Calculated properties

crystal  space group  system  method  result
FeTaO4  P2/c  at 300 K  r2SCAN+U  κ_L,a 10 W/(m·K); lattice thermal conductivity along the b axis 6.7 W/(m·K); c-axis phonon thermal conductivity k_ph 11 W/(m·K)
potassium silver tantalum sulfide (K2AgTaS4)  Fddd  CB electrons  HSE06 with spin–orbit coupling  S (900 K, doping 1e+18 cm⁻³) -771 uV/K; S (900 K, doping 1e+19 cm⁻³) -572 uV/K; S (900 K, doping 1e+20 cm⁻³) -374 uV/K; S (900 K, doping 1e+21 cm⁻³) -176 uV/K